Simulation summary

aqueous [Ba(C2H4NO2)(H2O)8]⁺, capped square antiprismatic, singlet, ligand bound by 1 carboxyl O; ligand, in any protonation state: glycinate by ωB97M-V/SMD//B3LYP-D4 with no outer waters => Wiberg bond index (WBI) for Ba–O(carboxyl) 0.05, WBI_min(Ba–OH2) 0.03, max Wiberg BO for Ba–aqua bonds 0.04